DFT results

Al2Cu (P-3m1, No. 164), substitutional Ag on the Cu site, 1 in 9; TPSS (remark: doubtful: it includes the strain energy of another functional's geometry); substitution energy E_sub: 0.26 eV
GeBi2Te4, neutral Te vacancy (next to 3 Bi) in a sheet, 28-atom cell; HSE06@PBE; calculated max. energy gap near E_F: 0.538 eV; calculated HOMO-LUMO gap: 0.538 eV
BiN3Sc2 (Immm, No. 71), (010) face, 9.6 Å film; SevenNet-l3i5 (machine-learned potential); surface energy per unit area: 0.38 J/m^2
B3GaP2Sb2 (Cmm2, No. 35); PW91; calculated energy band gap: 0.00 eV